First-principles data

Calculations on C2P4O4Se3 (C2/c) with SevenNet-0+D3(BJ) (machine-learned potential) yield a lowest optical phonon at the zone centre (negative if imaginary) of -26.45 cm⁻¹.
With PBEsol, we obtain for Zn4S2SeTe (Pm) (-0.8% (001) biaxial strain) a hole mass (harmonic mean over directions) of 0.278 m_e, an energy relative to the unstrained cell of 1.061 meV/atom and a mean in-plane stress, positive in tension of -0.965 GPa.
Calculations on ZrNb2C2 (zirconium niobium carbide) (Immm) with HSE06 yield a volume of 14 Å³ per atom.
With r2SCAN, we obtain for V11Cu intermetallic (Immm) a density of 6.587 g/cm³, a mean distance to the nearest neighbour of 2.498 Å, a lattice constant a of 4.317 Å, a lattice constant b of 5.945 Å, a lattice constant c of 12.26 Å and a mean distance from the Cu site to its 8 nearest neighbours of 2.618 Å.
With PBEsol, we obtain for Mn4FeRu3Ni4Ga4 (P-43m) a formation energy of -0.2 eV per atom.
With LDA, we obtain for Xe (P6_3/mmc) a lowest optical phonon at the zone centre (negative if imaginary) of 24.11 cm⁻¹.
Calculations on FePt3Ni12 intermetallic (P4/mmm) with EAM (force field) yield an elastic constant C44 of 109.7 GPa, a Poisson's ratio (Hill average) of 0.341, a longitudinal speed of sound in a polycrystal of 4.859 km/s, a transverse speed of sound in a polycrystal of 2.389 km/s and an elastic Debye temperature of 355.7 K.
With r2SCAN, we obtain for Ba4Zn2PNAs2 (Pm) a shortest distance from N to its first shell of neighbours of 1.917 Å and a longest distance from N to its first shell of neighbours of 1.917 Å.